First-principles data

| compound | symmetry | case | theory | remark | result |
|---|---|---|---|---|---|
| calcium aluminum arsenide (Ca3Al2As4) | C2/c | +1.2% (010) biaxial strain | PET-MAD-S 1.6 (machine-learned potential) | without LO-TO splitting | highest zone-center phonon frequency 363 cm-1 |
| Ba-Lu-Ag compound BaLu2Ag3 | P4/mmm | - | vdW-DF2 | - | formation energy -0.32 eV/atom |
| ordered TiS0.5Se1.5 | Pm | - | rVV10 | - | shortest distance from Se to its first shell of neighbours 2.572 Å; longest distance from Se to its first shell of neighbours 2.605 Å |
| NaCeS2 | R-3m | - | LDA+SOC | - | calculated band gap 0.00 eV |
| Rb3NbSe3Te | R3m | - | r2SCAN+D3(BJ) | - | mean electronic relative permittivity 4.271; long-wavelength refractive index (mean over directions) 2.067; birefringence (extraordinary less ordinary index) -0.002 |
| Cs2K2OI2 | I4/mmm | - | LDA | - | mean electronic relative permittivity 3.162; long-wavelength refractive index (mean over directions) 1.778 |
| Ti-Co-Pt compound TiCo2Pt | P4/mmm | - | PBEsol | - | bulk modulus 161 GPa |
| Nb-Mo-Ru-Ir compound Nb2MoRu4Ir | P4/mmm | - | HSE06 | - | density of states within about 0.2 eV of the Fermi level 0.753 states/eV per atom |
| ScCo2BSi | I4mm | - | LDA | - | density of states within about 0.2 eV of the Fermi level 0.384 states/eV per atom |
| Cs2PtF4Cl2 | I4/mmm | +2% uniaxial strain along [001], other dimensions held | MN12-SX | - | calculated band gap 3.88 eV |
| Co3IrSb4TeSe3 | R3 | - | MS2 | doubtful: it includes the strain energy of another functional's geometry | formation energy -0.41 eV/atom |
| Sr2Pd2Mn2Si3Ge | C2 | - | HISS | doubtful | energy of mixing from SrPdMnGe2 and SrPdMnSi2 in the I-4m2 structure -0.727 meV/atom |